Crystal  System  Functional  Remark  Fermi level at the +1/0 charge-state crossover, relative to the monolayer MoS2 VBM [eV]
O vacancy with 2 N in place of 2 O beside it near the interface of amorphous HfO2 on monolayer MoS2  distance from interface 1 into the amorphous HfO2: 1.1 Å  TASK  one site in one model; a metastable level in HSE06; includes a wider rearrangement of the stack; the same calculation in HSE06 missed its lab check  0.57